Computed values

- TaNbVC2N (Pm, #6): PBE (remark: doubtful: it includes the strain energy of another functional's geometry) energy relative to the composition-weighted average of TaNbVN3 and TaNbVC3 in their P-6 forms -4.210 meV atom⁻¹